elementary step CHCCHCHCC* + * → CCCHCHCC* + H* on Mo(110) by RPBE//rev-vdW-DF2 (remark: not checked against measurements) => ΔE$_{rxn}$ (species adsorbed separately) 0.09 eV
amorphous In-Ga-Zn oxide (In:Ga:Zn = 4:2:3), O atom (neighbours Zn at 2.00 Å (which has 5 O), In at 2.10 Å (5 O), In at 2.23 Å (5 O), In at 2.26 Å (6 O); 2.58 Å from the defect) at an O vacancy holding two H (charge 0; as two H on metals; the missing O was bonded to 3 In; nearest metals In at 2.0 Å, In at 2.2 Å, In at 2.3 Å, Ga at 3.0 Å and Zn at 3.1 Å) by LAK ΔSCF on r2SCAN geometries (remark: not checked against measurements; a learned potential made the glass) => core-electron binding energy shift ΔCEBE of O 1s from the O mean in the defect-free film -0.63 eV